First-principles data

Within r2SCAN, YScNb2O8 (space group P2) is found to have a Nb–neighbour distance averaged over the 6 closest atoms of 2.015 Å. monoclinic NbTaSc2O8 (space group P2) was studied in PBEsol, where its Nb–neighbour distance averaged over the 6 closest atoms equals 2.003 Å and its Ta–neighbour distance averaged over the 6 closest atoms equals 2.002 Å. monoclinic NbTaDy2O8 (space group P2) was studied in PBEsol, where its Nb–neighbour distance averaged over the 6 closest atoms equals 2.019 Å. monoclinic NbSSe (space group Cm) was studied in PBE+D3(BJ), where its Nb–neighbour distance averaged over the 6 closest atoms equals 2.530 Å. Within r2SCAN, monoclinic Nb2TaHf2C5 (space group C2/m) is found to have a Nb–neighbour distance averaged over the 6 closest atoms of 2.260 Å. NbCl4 (space group C2/m) was studied in PBE+D3(BJ), where its Nb–neighbour distance averaged over the 6 closest atoms equals 2.420 Å. Within PBE, orthorhombic NbTaO5 (space group Amm2) is found to have a Nb–neighbour distance averaged over the 6 closest atoms of 2.012 Å. Within PBEsol, monoclinic NbYO4 (space group P2/c) is found to have a Nb–neighbour distance averaged over the 6 closest atoms of 2.023 Å. NbMoSn2S5Se3 (space group Cm) was studied in rev-vdW-DF2, where its Nb–neighbour distance averaged over the 6 closest atoms equals 2.514 Å and its Mo–neighbour distance averaged over the 6 closest atoms equals 2.500 Å. monoclinic Nb2ScLaO8 (space group Cm) was studied in PBEsol, where its Nb–neighbour distance averaged over the 6 closest atoms equals 1.991 Å. Within PBEsol, monoclinic NbTaTi2O8 (space group Pm) is found to have a Nb–neighbour distance averaged over the 6 closest atoms of 2.036 Å and a Ta–neighbour distance averaged over the 6 closest atoms of 2.012 Å. orthorhombic VNbTi2O8 (space group Cmm2) was studied in PBEsol, where its Nb–neighbour distance averaged over the 6 closest atoms equals 1.984 Å.